At the r2SCAN+rVV10 level, AgBr4CdRb in P2_1/m shows a b-axis electron effective mass of 0.32 m_0, a CB effective mass me* at 4° from the a* direction of 0.35 m_0 and an electron effective mass at 4° from the c axis of 0.39 m_0. According to HSE, Na5CuO2S in P4/mmm has a calculated energy gap of 3.14 eV.